{"compound": "wurtzite AlN", "space_group": "#186", "system": "Ni substituting for Al, charge 0, spin 3/2, about C3v symmetry, nucleus: Al with 4 N at 1.88 to 1.90 Å, 3.08 Å from the atom with the most spin, mean of 3 alike", "method": "HSE06", "²⁷Al quadrupolar coupling constant [MHz]": 2.13, "quadrupolar asymmetry parameter η_Q": 0.09, "Voronoi spin population of the atom [electrons]": 0.005, "p-orbital spin population in the atom's PAW sphere [electrons]": 0.001, "N_d↑ − N_d↓ in the atom's PAW sphere [electrons]": 0.002}